Crystal	System	Method	Remark	Result
Ir(111) with one fcc-bound O atom per four top-layer Ir atoms (2×2 periodicity)	Ru atom (in C7H9Ru; bonded to 5 C, and to O and 3 Ir of the surface) of the adsorbed product of the step Ru(EtCp)2 → Ru(EtCp)* + EtCp*, areal coverage of 0.98 per square nanometer	RPBE ΔSCF on r²SCAN+rVV10 geometries	its lab check passed, but had no case like this; its calibration, in a metal, may not carry over; the product may have lower forms; less sure for a transition metal in a compound	binding energy of the Ru 3d5/2 photoemission line (zero at the Fermi level, calibrated using one measured line) 279.94 eV
uncovered (100) face of Si₀.₅Ge₀.₅, reconstructed into asymmetric dimers with primitive (2×2) periodicity	Ru atom (bonded to 8 C, and to Si and Ge of the surface) of intact adsorbed RuCp2, areal coverage of 0.82 per square nanometer	r²SCAN ΔSCF on r²SCAN+rVV10 geometries	its lab check passed, but had no case like this; one random arrangement of the alloy; partly dissociated, with a bond stretched by over 18%; its calibration, in a metal, may not carry over; less sure for a transition metal in a compound	Ru 3d5/2 binding energy (referenced to the vacuum level of the adsorbate-free surface, calibrated to one measured line) 285.51 eV